Computed values

The band of the C-C stretch of CH bonded to two C and Ru (the highest in wavenumber of 5 such; 2 modes per cell) at the reacting site after the step RuCp2 → Ru(C5H5)* + C5H5* on bare Ru(0001) (1.0 nm² cell) was studied in r2SCAN+rVV10 (remark: such values missed their lab check in r2SCAN+rVV10; the product may have lower forms), where its harmonic band position averaged over modes with intensities as weights equals 1370 cm⁻¹ and its harmonic wavenumber after deuteration (H → D) equals 1338 cm⁻¹.
The band of the Ir-Si stretch of Si bonded to Ir and three Si (mixed with the motion of the slab's own bonds; one mode per cell) at the reacting site after the step Si-H* + Ir(acac)3 → Si-Ir(acac)2* + Hacac on (2×1)-reconstructed Si(100) surface with each dimer atom capped by a single H (1.2 nm² supercell) was studied in r2SCAN+rVV10 (remark: the product may have lower forms; less sure, as it couples to atoms that were held), where its harmonic wavenumber equals 416 cm⁻¹ and its harmonic wavenumber after deuteration (H → D) equals 408 cm⁻¹.
The band of the bend of OH bonded to Si (mixed with the symmetric Si-O stretch of OH bonded to Si; the lower in wavenumber of 2 such; one mode per cell) at the reacting site after the step O-H* + HfCl4 → O-HfCl3* + HCl on α-quartz SiO2(0001) with a geminal silanol density of 9.7 nm⁻² (1.4 nm² supercell) was studied in r2SCAN+rVV10 (remark: such values missed their lab check in r2SCAN+rVV10; the product may have lower forms; less sure, as it couples to atoms that were held), where its harmonic wavenumber equals 857 cm⁻¹.
Within GGA-PBEsol, the band of the skeletal bend at CH bonded to two C and two Mo (mixed with the skeletal bend at C bonded to two C and two Mo; the higher in wavenumber of 2 such; one mode per cell) at the reacting site after the step C5H5* → C5H4* + H* (earlier: Cp is adsorbed alone) on Mo(110) with no preadsorbed species (1.1 nm² supercell) (remark: such values missed their lab check in r2SCAN+rVV10; the product may have lower forms) is found to have a harmonic wavenumber of 618 cm⁻¹.
A carbon–bismuth defect pair (C_Ge–Bi_Ge) in Ge (at the measured lattice, charge +1, C3v symmetry, local vibrational mode: the highest of 2, 2-fold degenerate) was studied in r²SCAN, where its harmonic wavenumber equals 528 cm⁻¹, its harmonic wavenumber for a supercell of 64 lattice sites with single-k-point sampling equals 539 cm⁻¹ and its harmonic LVM frequency (defect carbon as ¹³C instead of ¹²C) equals 509 cm⁻¹.
Within rev-vdW-DF2, the band of the bend of OH bonded to two Hf and Mo (the lower in wavenumber of 2 such; one mode per cell) at the reacting site after the step O-H* + MoO2Cl2 → O-MoO2Cl* + HCl on hydroxylated monoclinic HfO2(001), with 7.6 bridging OH per nm² (1.1 nm² cell) (remark: such values missed their lab check in r2SCAN+rVV10; the product may have lower forms; less sure, as it couples to atoms that were held) is found to have a harmonic wavenumber of 584 cm⁻¹.
A vacancy–carbon defect pair (V_As–C_As) in AlAs (charge 0, Cs symmetry, local vibrational mode: the 6th highest of 11 found about its light atoms, mostly of atoms other than the defect's C, in a phonon gap) was studied in r²SCAN (remark: its lab check passed, but had no case like this; the defect has a further local mode, which wasn't calculated), where its harmonic wavenumber equals 305 cm⁻¹.
The band of the bend of IrH bonded to 9 Ir and Si (one mode per cell) at the reacting site after the step SiH2Cl* → SiH2* + Cl* (earlier: SiH2Cl2 dissociates at its bond to Cl) on Ir(111) with no preadsorbed species (1.0 nm² supercell) was studied in GGA-PBEsol (remark: such values missed their lab check in r2SCAN+rVV10; one H had left the Si atom beforehand, which the equation doesn't show; the product may have lower forms), where its harmonic wavenumber equals 346 cm⁻¹.
Mg on In's site next to Si on In's site in zinc-blende InP in F-43m (charge 0, Cs symmetry, local vibrational mode: the 2nd highest of 12 found about its light atoms) was studied in PBEsol at r2SCAN's lattice (remark: further local modes may be missing), where its harmonic wavenumber for a supercell of 64 lattice sites with single-k-point sampling equals 399 cm⁻¹.
The band of the C-C stretch of CH3 bonded to C (mixed with the antisymmetric Si-N stretch of NH bonded to two Si; the higher in wavenumber of 2 such; one mode per cell) at the reacting site after the step Ru(dmbd)(CO)3 → Ru(dmbd)(CO)2* + CO (dmbd = 2,3-dimethylbutadiene) on β-Si3N4(0001) with 6.0 NH2 and 6.0 NH per nm² (1.5 nm² cell) was studied in r2SCAN+rVV10 (remark: such values missed their lab check in r2SCAN+rVV10; the product may have lower forms), where its harmonic wavenumber equals 925 cm⁻¹.
The band of the O-H stretch of OH bonded to two Al (the higher in wavenumber of 2 such; 2 modes per cell) at the reacting site before the step O-H* + RuCp2 → O-Ru(C5H5)* + CpH on α-Al2O3(0001) (hydroxylated, bridging OH: 15.3 nm⁻²) (1.4 nm² supercell) was studied in r2SCAN+rVV10 (remark: such values missed their lab check in r2SCAN+rVV10), where its harmonic band position averaged over modes with intensities as weights equals 3865 cm⁻¹, its ν_anh (Morse estimate) equals 3678 cm⁻¹ and its harmonic wavenumber after deuteration (H → D) equals 2813 cm⁻¹.
The band of the Mo-O stretch of O bonded to Mo (the higher in wavenumber of 2 such; one mode per cell) at the reacting site after the step O-H* + O-MoO2Cl* → (O)2MoO2* + HCl (earlier: MoO2Cl2 binds at O-H and loses Cl as HCl) on amorphous InGaZnO4 with 6.9 OH per nm² (1.2 nm² cell) was studied in GGA-PBEsol (remark: such values missed their lab check in r2SCAN+rVV10; one small patch, and a learned potential made the glass; the product may have lower forms), where its harmonic wavenumber equals 992 cm⁻¹.
A vacancy–boron defect pair (V_Mg–B_Mg) in MgO (charge -1, Cs symmetry, local vibrational mode: the 2nd highest of 4) was studied in HSE06 at r2SCAN's lattice (remark: its lab check passed, but had no case like this), where its harmonic wavenumber equals 1072 cm⁻¹.
Within HSE06 at r2SCAN's lattice, P on Si's site next to interstitial H in ZrSiO4 in I41/amd (charge 0, Cs symmetry, local vibrational mode: the 2nd highest of 5, a bend or wag of H across its bond to P) is found to have a harmonic wavenumber of 1510 cm⁻¹.